Simulation summary

Formula & Space group & Case & Method & Remark & Result \\
\hline
ferroelectric orthorhombic hafnium dioxide & - & complex formed by an interstitial H atom and a C dopant on an O site (H$_{\mathrm{i}}$–C$_{\mathrm{O}}$), charge +1, at a 3-fold site of O, C1 symmetry, local vibrational mode: the 2nd highest of 4, a bend or wag of H across its bond to C & PBEsol at r2SCAN's lattice & - & ω$_{harm}$ 1184 cm-1 \\
pristine Mo(110) & - & band of the skeletal bend at CH bonded to two C and three Mo (the 3rd highest in wavenumber of 5 such; one mode per cell) at the reacting site after the step Pt(MeCp)Me3 → Pt(MeCp)Me2* + Me*, lateral cell size 1.1 nm² & rev-vdW-DF2 & such values missed their lab check in r2SCAN+rVV10; other bonds also changed, which the equation doesn't show; the product may have lower forms & harmonic vibrational wavenumber ν̃ 431 cm-1 \\
bixbyite yttrium(III) oxide & - & complex formed by interstitial O and a Hf dopant on an Y site (O$_{\mathrm{i}}$–Hf$_{\mathrm{Y}}$), charge -1, C1 symmetry, local vibrational mode: the 3rd highest of 3, mostly of atoms other than the defect's O & r2SCAN & its lab check passed, but had no case like this; may lie within the host's longitudinal optical band & ω$_{harm}$ 629 cm-1 \\
(101) surface of α-cristobalite SiO$_2$ with 4.9 Q³ silanols/nm² & - & band of the symmetric C-H stretch of CH2 bonded to C and N (mixed with the symmetric C-H stretch of CH3 bonded to C; one mode per cell) at the reacting site after the step O-H* + SiMe3(NEt2) → O-SiMe2(NEt2)* + CH4, lateral cell size 1.6 nm² & r2SCAN+rVV10 & such values missed their lab check in r2SCAN+rVV10; the product may have lower forms & harmonic vibrational wavenumber ν̃ 3030 cm-1; 0→1 transition wavenumber (Morse oscillator estimate) 2902 cm-1; harmonic frequency with H replaced by D 2205 cm-1 \\
hydroxylated (111) facet of bixbyite-structured In$_2$O$_3$ with 3.4 bridged OH groups/nm² & - & band of the In-O stretch of OH bonded to Hf and In (mixed with the symmetric In-O stretch of OH bonded to three In; one mode per cell) at the reacting site after the step O-H* + HfCl4 → O-HfCl3* + HCl, lateral cell size 1.8 nm² & rev-vdW-DF2 & such values missed their lab check in r2SCAN+rVV10; noisy force constants; the product may have lower forms; less sure, as it couples to atoms that were held & harmonic vibrational wavenumber ν̃ 376 cm-1 \\
4H-carborundum & - & complex formed by a missing Si atom and a P dopant on a Si site (VSi–PSi), 4H polytype, charge -3, Cs symmetry, local vibrational mode: the 3rd highest of 3 found about its light atoms, mostly of atoms other than the defect's P, in a phonon gap & HSE06 at r2SCAN's lattice & its lab check passed, but had no case like this; the defect has a further local mode, which wasn't calculated & ω$_{harm}$ 703 cm-1 \\
β-Si$_3$N$_4$(0001) surface terminated with 6.0 NH$_2$ and 6.0 NH per nm² & - & band of the antisymmetric Si-N stretch of NH2 bonded to two Si (mixed with the bend of NH bonded to two Si; 2 modes per cell) at the reacting site after the step N-MoF5* + N2H4 → N-MoF4(NHNH2)* + HF (earlier: MoF6 binds at N-H and loses F as HF; one surface proton had also moved), lateral cell size 1.5 nm² & rev-vdW-DF2 & such values missed their lab check in r2SCAN+rVV10; the product may have lower forms; less sure, as it couples to atoms that were held & intensity-weighted mean harmonic frequency 726 cm-1 \\
one-third dissociated H$_2$S monolayer on zinc-blende ZnS(110) (one molecule per surface Zn, fragments SH and H) & - & band of the bend of SH bonded to Hf and Zn (the 4th highest in wavenumber of 4 such; one mode per cell) at the reacting site after the step S-H* + HfCl4 → S-HfCl3* + HCl, lateral cell size 1.2 nm² & PBEsol & the product may have lower forms; less sure, as it couples to atoms that were held & harmonic vibrational wavenumber ν̃ 386 cm-1 \\
pristine Ir(111) & - & band of the Mo-Cl stretch of Cl bonded to Mo (one mode per cell) at the reacting site before the step MoO2Cl* → MoO2* + Cl* (earlier: MoO2Cl2 dissociates at its bond to Cl), lateral cell size 1.0 nm² & r2SCAN+rVV10 & such values missed their lab check in r2SCAN+rVV10 & harmonic vibrational wavenumber ν̃ 422 cm-1 \\
NH$_2$/H-terminated AlN(10$\bar{1}$0) (one NH$_2$ on each surface Al, one H on each surface N) & - & band of the antisymmetric N-H stretch of hydrogen-bonded NH2 bonded to Al (one mode per cell) at the reacting site before the step N-H* + N-Hf(NH2)3* → (N)2Hf(NH2)2* + NH3 (earlier: HfCl4 binds at N-H and loses Cl as HCl, then NH3 replaces the grafted group's Cl with NH2, releasing HCl (three times)), lateral cell size 0.9 nm² & r2SCAN+rVV10 & - & harmonic vibrational wavenumber ν̃ 3526 cm-1; harmonic frequency with H replaced by D 2589 cm-1 \\
pristine Co(0001) & - & band of the bend of NH bonded to C and two Co (mixed with the bend of CH bonded to two C; C-C stretch of CH bonded to two C; the 2nd highest in wavenumber of 3 such; one mode per cell) at the reacting site after the step aniline → NHPh* + H* (aniline dissociates at a bond to H), lateral cell size 0.8 nm² & r2SCAN+rVV10 & such values missed their lab check in r2SCAN+rVV10; the product may have lower forms & harmonic vibrational wavenumber ν̃ 777 cm-1 \\
pristine Au(111) & - & band of the symmetric C-H stretch of CH3 bonded to Si (3 modes per cell) at the reacting site after the step SiMe3(NMe2) → SiMe3* + NMe2*, lateral cell size 1.2 nm² & rev-vdW-DF2 & such values missed their lab check in r2SCAN+rVV10; the real surface's full reconstruction is left out; the product may have lower forms & intensity-weighted mean harmonic frequency 2915 cm-1 \\
wurtzite zinc(II) oxide & - & complex formed by a N dopant on an O site and a F dopant on an O site (NO–FO), charge +1, Cs symmetry, local vibrational mode: the only one & HSE06 at r2SCAN's lattice & its lab check passed, but had no case like this & ω$_{harm}$ 631 cm-1 \\
wurtzite GaN & P63mc & Si on Ga's site next to a vacancy of Ga, charge -1, C1 symmetry, local vibrational mode: the 3rd highest of 6 found about its light atoms, mainly a stretch of N-Si & r2SCAN & the defect has a further local mode, which wasn't calculated; may lie within the host's longitudinal optical band & ω$_{harm}$ 750 cm-1 \\
hafnium zirconate (HfZrO$_4$) & No. 7 & complex formed by an interstitial H atom and a W dopant on a Hf site (H$_{\mathrm{i}}$–W$_{\mathrm{Hf}}$), polar orthorhombic phase, Hf and Zr in alternate (001) planes, charge -1, C1 symmetry, local vibrational mode: the 3rd highest of 3 & HSE06 at r2SCAN's lattice & - & ω$_{harm}$ 955 cm-1 \\
otherwise H-covered Ge(110) & - & band of the bend of GeH bonded to three Ge (2 modes per cell) beside the reacting site before the step SiH3CH3(g) → SiH2CH3* + H* (at two bonded surface atoms (bare Ge and bare Ge)), 1.4 nm² cell & r2SCAN+rVV10 & - & intensity-weighted mean harmonic frequency 579 cm-1; harmonic frequency with H replaced by D 413 cm-1 \\
bare Si(001) slab with the (2×1) reconstruction & - & band of the antisymmetric Si-C stretch of C bonded to four Si (the higher in wavenumber of 2 such; one mode per cell) at the reacting site after the step Si2H6(g) → Si2H5* + H* (at the two atoms of one dimer (bare Si and bare C)), lateral cell size 2.4 nm² & PBEsol & the product may have lower forms; less sure, as it couples to atoms that were held & harmonic vibrational wavenumber ν̃ 610 cm-1 \\
amorphous InGaZnO$_4$ with 6.9 OH/nm² & - & band of the Si-O stretch of O bonded to Ga and Si (one mode per cell) at the reacting site before the step O-SiH2(NEt2)* + H2O → O-SiH2(OH)* + HNEt2 (earlier: SiH2(NEt2)2 binds at O-H and loses NEt2 as HNEt2), lateral cell size 1.2 nm² & r2SCAN+rVV10 & such values missed their lab check in r2SCAN+rVV10; one small patch, and a learned potential made the glass & harmonic vibrational wavenumber ν̃ 977 cm-1; harmonic frequency with H replaced by D 961 cm-1 \\
alpha-aluminium oxide & - & complex formed by a Ga dopant on an Al site and a C dopant on an Al site (GaAl–CAl), charge +3, C1 symmetry, local vibrational mode: the 3rd highest of 3, mostly of atoms other than the defect's C & r2SCAN & its lab check passed, but had no case like this & ω$_{harm}$ 1050 cm-1 \\
zincblende gallium(III) phosphide & No. 216 & complex formed by a missing P atom and a N dopant on a P site (VP–NP), charge -1, C1 symmetry, local vibrational mode: the 2nd highest of 3 & PBEsol at r2SCAN's lattice & - & harmonic mode frequency ω (64-site supercell, Brillouin zone sampled at one point) 483 cm-1 \\
diamond (carbon) & - & complex formed by interstitial C and As on a lattice site (C$_{\mathrm{i}}$–As$_{\mathrm{C}}$), charge -1, Cs symmetry, local vibrational mode: the 2nd highest of 5 found about its light atoms & PBEsol at r2SCAN's lattice & the defect has a further local mode, which wasn't calculated & ω$_{harm}$ 1645 cm-1 \\
zincblende gallium(III) arsenide & No. 216 & complex formed by a Si dopant on a Ga site and a Cu dopant on a Ga site (SiGa–CuGa), charge -1, Cs symmetry, local vibrational mode: the 2nd highest of 3 & PBEsol at r2SCAN's lattice & - & harmonic mode frequency ω (64-site supercell, Brillouin zone sampled at one point) 355 cm-1 \\
pristine Ru(0001) & - & band of the antisymmetric Ti-Cl stretch of Cl bonded to Ru and Ti (one mode per cell) at the reacting site before the step TiCl2* → TiCl* + Cl* (earlier: TiCl4 dissociates at its bond to Cl, then the fragment gives Cl to the face), lateral cell size 1.0 nm² & r2SCAN+rVV10 & such values missed their lab check in r2SCAN+rVV10 & harmonic vibrational wavenumber ν̃ 384 cm-1 \\
cuprite (dicopper oxide) & - & complex formed by an interstitial H atom and a Cl dopant on an O site (H$_{\mathrm{i}}$–Cl$_{\mathrm{O}}$), charge -2, C1 symmetry, local vibrational mode: the highest of 3, mainly a stretch of Cu-H & r2SCAN & the structure may be metastable in r2SCAN & ω$_{harm}$ 1615 cm-1; harmonic vibrational frequency of the deuterated defect (H → D) 1149 cm-1 \\